DFT results

tetragonal TiTaB₂ (No. 123) (at the lattice parameters of TiTaC₂) was studied in PBEsol, where its resistivity ρ at 300 K equals 4.5 μΩ-cm.
tetragonal Ti₂HfC₂N (No. 107) (at the lattice parameters of Ti₂VC₂N) was studied in PBEsol, where its resistivity ρ at 300 K equals 12.0 μΩ-cm.